First-principles data

* Au2Ta [No. 139], compare: mixture: DFT (PBEsol) PBEsol band gap 0.00 eV
* Pt6LaSrP2 [No. 10], (112) facet: DFT (r2SCAN) (remark: on (112), C next to Pt and Sr, O to La and Pt) energy of dissociatively adsorbed CO2 with adjacent fragments, using the r²SCAN functional -0.24 eV
* NiCo [No. 166]: DFT (r2SCAN) magnetic moment per atom 1.27 μB/atom [observed: Co0.5Ni0.5 (alloy, fcc, Fm-3m): saturation moment per atom = 1.173 μB (298 K)]
* CuNb4C3Sb [No. 156]: DFT (r2SCAN) magnetic moment per atom 0.00 μB/atom
* Lu5Sb2Te2 [No. 139]: r²SCAN+rVV10 density 9.44 g/cc, energy above the convex hull of competing phases 32 meV per atom, cohesive energy 4.84 eV/atom, electronic density of states at the Fermi level N(EF) 0.41 per eV per atom
* Ga2Ti3B4 [No. 187], (0001) facet: DFT (r2SCAN) surface energy σ 0.91 J/m2
* Ga6IrLi2As7 [No. 5]: r²SCAN+rVV10 E_form -0.33 eV/atom
* SrLi2GeS4 [No. 121]: DFT (r2SCAN) magnetic moment per atom 0.00 μB/atom